First-principles data

Formula, Case, Functional, Remark, Result
Ge-Si bond oxidation in SiGe (modeled as a Ge(OH)2F-SiH3 cluster) by peracetic acid (PAA) in aqueous solution, "reactants plus 3 explicit H2O, etchant conc. 1 M, multistep oxidative route", ωB97M-V/SMD//B3LYP-D4, this method missed its lab check, "G(reactant complex) − G(separated reactants) at 25 °C 17.4 kJ/mol; ΔG(INT) vs. separated reactants (adduct, 25 °C) 40.5 kJ/mol; free energy of the second transition state (formation of the Si-O bond, cleavage of the Ge-Si and O-O bonds and hydrogen transfer) with respect to the isolated reactants at 25 °C 75.4 kJ/mol; G(product complex) − G(separated reactants) at 25 °C -422.5 kJ/mol"
the aqueous oxidation of the Si-Si bond of Si(GeH3)2(OH)-SiH3 (a cluster model of SiGe) by peracetic acid, "3 further explicit waters, etchant at 1 mol/L, multistep oxidation", ωB97M-V/C-PCM//B3LYP-D4, this method missed its lab check, "G(reactant complex) − G(separated reactants) at 25 °C 24.5 kJ/mol; relative Gibbs free energy of TS1 (Si-O bond forming and 2 H transfers, 25 °C, separated reactants set to zero) 88.2 kJ/mol; ΔG(INT) vs. separated reactants (adduct, 25 °C) 86.0 kJ/mol; Gibbs free energy of TS2 (Si–O bond formation, Si–Si and O–O bond cleavage) relative to the separated reactants at 25 °C 102.3 kJ/mol; G(product complex) − G(separated reactants) at 25 °C -505.2 kJ/mol"
the aqueous cleavage of the Si-O bond of Si(OH)3-OGa(OH)2(H2O) (a cluster model of a silicate of Ga) by acid hydrolysis with H3O⁺, "3 further explicit waters, etchant at 1 mol/L, associative path", PBE0-D3(BJ)/SMD//B3LYP-D4, "this method missed its lab check; includes the metal's uptake of water; the metal may hold too few waters; forms with a further bridge, which can be much lower, were left out", "G(reactant complex) − G(separated reactants) at 25 °C -10.6 kJ/mol; Gibbs free energy of the first intermediate (adduct) relative to the separated reactants at 25 °C 51.4 kJ/mol; ΔG(separated reactants → TS2) at 25 °C (H transfer) 50.0 kJ/mol; ΔG of the second intermediate vs. separated reactants (adduct, 25 °C) 41.9 kJ/mol; Gibbs free energy of TS3 (Si-O bond cleavage) relative to the separated reactants at 25 °C 48.3 kJ/mol; G(product complex) − G(separated reactants) at 25 °C 1.5 kJ/mol"
the aqueous cleavage of the Si-O bond of Si(OH)3-OSiH3 (a cluster model of SiO2) by two HF, "3 further explicit waters, etchant at 1 mol/L, its parts already together, associative path", r2SCAN-D4/SMD//B3LYP-D4, this method missed its lab check, "G(reactant complex) − G(separated reactants) at 25 °C 10.1 kJ/mol; relative Gibbs energy of TS1 (Si-F bond forming and H transfer, 25 °C, separated reactants taken as zero) 51.8 kJ/mol; Gibbs free energy of the first intermediate (adduct) relative to the separated reactants at 25 °C 32.2 kJ/mol; free energy of the second transition state (3 hydrogen transfers) with respect to the isolated reactants at 25 °C 36.1 kJ/mol; ΔG of the second intermediate vs. separated reactants (adduct, 25 °C) 37.0 kJ/mol; G(product complex) − G(separated reactants) at 25 °C 6.0 kJ/mol"
aqueous cleavage of the Si-P bond of SiH2(OH)-PH2 (a cluster model of phosphorus-doped silicon) by HF, "extra explicit waters: 3, etchant: 1 M, mechanism: associative", DLPNO-CCSD(T)/CBS//B3LYP-D4 plus ωB97M-V/SMD solvation, this method missed its lab check, "G(reactant complex) − G(separated reactants) at 25 °C 27.1 kJ/mol; relative Gibbs free energy of TS1 (Si-F bond forming and 2 H transfers, 25 °C, separated reactants set to zero) 67.8 kJ/mol; ΔG(INT) vs. separated reactants (adduct, 25 °C) 59.4 kJ/mol; G(product complex) − G(separated reactants) at 25 °C -71.3 kJ/mol"
the aqueous cleavage of the Si-O bond of Si(OH)3-OSi(OH)3 (a cluster model of SiO2) by acid hydrolysis with H3O⁺, "2 further explicit waters, etchant at 1 mol/L, associative path", ωB97M-V/C-PCM//B3LYP-D4, "this method missed its lab check; probably too high, as the hydronium must stay beside the bond", "G(reactant complex) − G(separated reactants) at 25 °C 11.9 kJ/mol; ΔG(INT) vs. separated reactants (adduct, 25 °C) 71.9 kJ/mol; Gibbs free energy of TS2 (Si–O bond cleavage with H transfer) relative to the separated reactants at 25 °C 73.7 kJ/mol; G(product complex) − G(separated reactants) at 25 °C 40.1 kJ/mol"
Si-Si bond oxidation by peracetic acid in water (Si cluster model SiH2(OH)-Si(SiH3)3), "reactants plus 3 explicit H2O, etchant conc. 1 M, multistep oxidative route", LC-ωPBE-D3(BJ)/SMD//B3LYP-D4, this method missed its lab check, "G(reactant complex) − G(separated reactants) at 25 °C 21.9 kJ/mol; ΔG(INT) vs. separated reactants (adduct, 25 °C) 75.1 kJ/mol; Gibbs free energy of TS2 (Si–O bond formation, Si–Si and O–O bond cleavage) relative to the separated reactants at 25 °C 94.9 kJ/mol; G(product complex) − G(separated reactants) at 25 °C -478.4 kJ/mol"
the aqueous cleavage of the Si-N bond of Si(NH2)2(OH)-NHSiH3 (a cluster model of silicon nitride) by acetic acid, "3 further explicit waters, etchant at 1 mol/L, associative path", ωB97M-V/C-PCM//B3LYP-D4, this method missed its lab check, "G(reactant complex) − G(separated reactants) at 25 °C 14.2 kJ/mol; G(TS1) − G(separated reactants) for Si–O formation at 25 °C 53.7 kJ/mol; Gibbs free energy of the first intermediate (adduct) relative to the separated reactants at 25 °C 27.1 kJ/mol; ΔG(separated reactants → TS2) at 25 °C (H transfer) 27.8 kJ/mol; ΔG of the second intermediate vs. separated reactants (adduct, 25 °C) -0.2 kJ/mol; relative Gibbs energy of intermediate 3 (adduct, 25 °C, separated reactants = 0) -27.9 kJ/mol"